DFT results

Si(100)-(2×1):H with one H bonded to each Si of every dimer, band of the antisymmetric C-H stretch of CH3 bonded to C (2 modes per cell) at the reacting site after the step Si-H* + Si(nPr)(OMe)3 → Si-Si(nPr)(OMe)2* + MeOH, supercell cross-section 1.2 nm²; DFT-PBEsol (remark: not checked against measurements; the product may have lower forms; rough, from few k-points); total in-plane IR intensity per cell (both components added): 51 km/mol
SiO2 (amorphous, surface OH: 4.1 nm⁻²), band of the Si-O stretch of OH bonded to Si (mixed with the motion of the slab's own bonds; 4 modes per cell) at the reacting site before the step O-H* + Hf(NEtMe)4 → O-Hf(NEtMe)3* + HNEtMe, supercell cross-section 1.5 nm²; r2SCAN+rVV10 (remark: not checked against measurements; one small patch, and a learned potential made the glass); infrared intensity per cell for polarization perpendicular to the surface: 270 km/mol